Calculations on Al5CuNi4 (space group P4/mmm) with r²SCAN yield a Bader volume averaged over Ni sites of 17.9 Å³, a Bader volume averaged over Cu sites of 17.3 Å³ and a Bader volume averaged over Al sites of 6.1 Å³. Calculations on MgLiFrSe2 (space group I-4m2) with r2SCAN+rVV10 yield a Bader volume averaged over Fr sites of 41.5 Å³, a Bader volume averaged over Li sites of 3.6 Å³, a Bader volume averaged over Mg sites of 6.6 Å³ and a Bader volume averaged over Se sites of 44.0 Å³. With r²SCAN, we obtain for In5Ir2Y4 (space group P2/m) a Bader volume averaged over Y sites of 16.2 Å³, a Bader volume averaged over Ir sites of 26.4 Å³ and a Bader volume averaged over In sites of 29.9 Å³. With r²SCAN, we obtain for GaY8Se4S3 (space group R-3m) a Bader volume averaged over Y sites of 16.0 Å³, a Bader volume averaged over Ga sites of 32.5 Å³, a Bader volume averaged over Se sites of 31.9 Å³ and a Bader volume averaged over S sites of 27.9 Å³. With r2SCAN+rVV10, we obtain for Rb2I2Br5 (space group P1) a Bader volume averaged over Rb sites of 29.6 Å³, a Bader volume averaged over I sites of 40.7 Å³ and a Bader volume averaged over Br sites of 39.0 Å³. Calculations on Co4Tm5Ge10 (space group P4/mbm) with r²SCAN yield a Bader volume averaged over Tm sites of 15.1 Å³, a Bader volume averaged over Co sites of 14.0 Å³ and a Bader volume averaged over Ge sites of 19.5 Å³. With r²SCAN, we obtain for PdHf4C2 (space group Cmcm) a Bader volume averaged over Hf sites of 13.9 Å³, a Bader volume averaged over Pd sites of 25.2 Å³ and a Bader volume averaged over C sites of 14.7 Å³. Calculations on Sm3NiGaS7 (space group P63) with r²SCAN yield a Bader volume averaged over Sm sites of 17.5 Å³, a Bader volume averaged over Ni sites of 10.5 Å³, a Bader volume averaged over Ga sites of 11.6 Å³ and a Bader volume averaged over S sites of 25.7 Å³. Calculations on La3Ni3Sn (space group P63/m) with r²SCAN yield a Bader volume averaged over La sites of 26.2 Å³, a Bader volume averaged over Ni sites of 15.9 Å³ and a Bader volume averaged over Sn sites of 45.5 Å³. Calculations on C10H5N3O2 (space group Pna2_1) with r2SCAN+rVV10 yield a Bader volume averaged over C sites of 9.8 Å³, a Bader volume averaged over H sites of 5.6 Å³, a Bader volume averaged over O sites of 16.0 Å³ and a Bader volume averaged over N sites of 16.7 Å³. With r2SCAN+rVV10, we obtain for Y6C2O (space group C2/m) a Bader volume averaged over Y sites of 22.3 Å³, a Bader volume averaged over C sites of 20.8 Å³ and a Bader volume averaged over O sites of 14.4 Å³. With r²SCAN, we obtain for Al4La3Ge6 (space group P-3m1) a Bader volume averaged over La sites of 23.5 Å³, a Bader volume averaged over Al sites of 10.2 Å³ and a Bader volume averaged over Ge sites of 31.0 Å³. Calculations on Ga6CoY (space group P4/mmm) with r²SCAN yield a Bader volume averaged over Y sites of 16.9 Å³, a Bader volume averaged over Co sites of 14.1 Å³ and a Bader volume averaged over Ga sites of 17.7 Å³. Calculations on C36H36N2O3Zn (space group C2) with r2SCAN+rVV10 yield a Bader volume averaged over N sites of 12.8 Å³, a Bader volume averaged over H sites of 6.6 Å³, a Bader volume averaged over Zn sites of 10.3 Å³, a Bader volume averaged over C sites of 10.1 Å³ and a Bader volume averaged over O sites of 14.6 Å³. Calculations on C14H20Cl2N2Na2O7S2 (space group C2) with r2SCAN+rVV10 yield a Bader volume averaged over Na sites of 8.6 Å³, a Bader volume averaged over C sites of 10.8 Å³, a Bader volume averaged over O sites of 18.1 Å³, a Bader volume averaged over N sites of 13.8 Å³, a Bader volume averaged over H sites of 5.0 Å³ and a Bader volume averaged over S sites of 5.6 Å³. Calculations on Rb2MgP2Se6 (space group P21/c) with r2SCAN+rVV10 yield a Bader volume averaged over Rb sites of 29.0 Å³, a Bader volume averaged over Mg sites of 6.2 Å³, a Bader volume averaged over P sites of 14.7 Å³ and a Bader volume averaged over Se sites of 36.8 Å³.